Calculated properties

the protonolysis reaction ZrF4 + CH3CH(CH3)OH → Zr(CH3CH(CH3)O)F3 + HF in the gas phase was studied in ωB97M-V//ωB97X-D3(BJ) (remark: this method missed its lab check on transition metals' reaction enthalpies), where its reaction enthalpy at 298 K equals 26.5 kJ/mol, its Gibbs energy of reaction at 100 °C and 1 bar equals 31.1 kJ/mol, its Gibbs energy of reaction at 200 °C and 1 bar equals 33.3 kJ/mol, its Gibbs energy of reaction at 300 °C and 1 bar equals 35.6 kJ/mol and its Gibbs energy of reaction at 400 °C and 1 bar equals 37.9 kJ/mol.